crystal & symmetry & case & method & result \\
\hline
GaSn2Bi & #122 & - & DFT-LDA & density 6.62 g cm⁻³; decomposition energy (negative if stable) 77 meV per atom; density of states at the Fermi energy 0.13 per eV per atom \\
Au3Cd5 & #140 & - & DFT (r2SCAN) & density 12.10 g cm⁻³; decomposition energy (negative if stable) -1 meV per atom; atomisation energy per atom 2.16 eV/atom; density of states at the Fermi energy 0.15 per eV per atom \\
HfRhGe & #62 & - & DFT (r2SCAN) & density 12.02 g cm⁻³; decomposition energy (negative if stable) -83 meV per atom; atomisation energy per atom 6.19 eV/atom; density of states at the Fermi energy 0.64 per eV per atom \\
Zr4ZnSi & #124 & - & DFT (r2SCAN) & density 6.42 g cm⁻³; decomposition energy (negative if stable) 23 meV per atom; atomisation energy per atom 5.31 eV/atom; density of states at the Fermi energy 0.97 per eV per atom \\
Ba3BiRuIrO9 & #9 & - & DFT (r2SCAN) & density 7.78 g cm⁻³; decomposition energy (negative if stable) 11 meV per atom; atomisation energy per atom 5.12 eV/atom \\
IrV3O9 & #15 & - & r2SCAN+U & density 4.07 g cm⁻³; decomposition energy (negative if stable) 17 meV per atom \\
Ba3CdO & #140 & - & r2SCAN+rVV10 & density 5.48 g cm⁻³; decomposition energy (negative if stable) 1 meV per atom; atomisation energy per atom 3.45 eV/atom; density of states at the Fermi energy 0.61 per eV per atom \\
Ba3Sb2O & #55 & - & DFT (r2SCAN) & density 5.43 g cm⁻³; decomposition energy (negative if stable) -22 meV per atom; atomisation energy per atom 4.10 eV/atom \\
Sc2MgTi4Ir5 & Immm & no spin & DFT (r2SCAN) & density 11.06 g cm⁻³; atomisation energy per atom 6.14 eV/atom; density of states at the Fermi energy 0.618 per eV per atom \\
Ho2CdH2 & #139 & - & DFT (r2SCAN) & density 8.80 g cm⁻³; decomposition energy (negative if stable) -23 meV per atom; density of states at the Fermi energy 0.30 per eV per atom \\
TiSn3O8 & #71 & - & DFT (r2SCAN) & density 6.30 g cm⁻³; decomposition energy (negative if stable) 28 meV per atom; atomisation energy per atom 5.31 eV/atom \\
Y4TeS2 & #166 & - & r2SCAN+rVV10 & density 5.11 g cm⁻³; decomposition energy (negative if stable) 39 meV per atom; atomisation energy per atom 5.47 eV/atom; density of states at the Fermi energy 0.33 per eV per atom \\
InSb(P2O7)2 & #33 & - & DFT (r2SCAN) & density 3.78 g cm⁻³; decomposition energy (negative if stable) -3 meV per atom; atomisation energy per atom 5.08 eV/atom \\
Bi3Se2S & #164 & - & r2SCAN+D4 & density 7.65 g cm⁻³; decomposition energy (negative if stable) 28 meV per atom; density of states at the Fermi energy 0.06 per eV per atom \\
ordered Sr0.5Ca0.5Cd2 & #191 & - & DFT (r2SCAN) & density 5.73 g cm⁻³; decomposition energy (negative if stable) 5 meV per atom; atomisation energy per atom 1.73 eV/atom; density of states at the Fermi energy 0.64 per eV per atom \\
orthorhombic Ti2NbAl & - & - & DFT (r2SCAN) & density 5.34 g cm⁻³; decomposition energy (negative if stable) -11 meV per atom; atomisation energy per atom 5.15 eV/atom; density of states at the Fermi energy 0.70 per eV per atom \\
AgIn3Sb2Te2 & #115 & - & DFT (r2SCAN) & density 5.69 g cm⁻³; decomposition energy (negative if stable) 7 meV per atom; atomisation energy per atom 2.77 eV/atom \\
B19 TiPd & - & - & DFT (r2SCAN) & density 8.25 g cm⁻³; decomposition energy (negative if stable) 6 meV per atom; atomisation energy per atom 4.94 eV/atom; density of states at the Fermi energy 0.91 per eV per atom \\
Mg4Pd5PtP6 & #71 & - & DFT (r2SCAN) & density 6.43 g cm⁻³; decomposition energy (negative if stable) 159 meV per atom; atomisation energy per atom 3.89 eV/atom; density of states at the Fermi energy 0.31 per eV per atom \\
RbNb4HO5 & #123 & - & DFT (r2SCAN) & density 6.23 g cm⁻³; decomposition energy (negative if stable) -11 meV per atom; atomisation energy per atom 6.03 eV/atom; density of states at the Fermi energy 0.17 per eV per atom \\
half-Heusler MgPtSb & #216 & - & DFT (r2SCAN) & density 9.09 g cm⁻³; decomposition energy (negative if stable) -101 meV per atom; atomisation energy per atom 4.10 eV/atom; density of states at the Fermi energy 0.40 per eV per atom \\
3R-LiTiS2 & - & - & r2SCAN+rVV10 & density 3.08 g cm⁻³; decomposition energy (negative if stable) 9 meV per atom; atomisation energy per atom 4.82 eV/atom; density of states at the Fermi energy 0.30 per eV per atom \\
BaLaO & #129 & - & DFT (r2SCAN) & density 4.14 g cm⁻³; atomisation energy per atom 4.96 eV/atom; density of states at the Fermi energy 0.68 per eV per atom \\
Ti4CuO2 & #12 & - & DFT (r2SCAN) & density 5.52 g cm⁻³; decomposition energy (negative if stable) 191 meV per atom; atomisation energy per atom 5.57 eV/atom; density of states at the Fermi energy 0.56 per eV per atom \\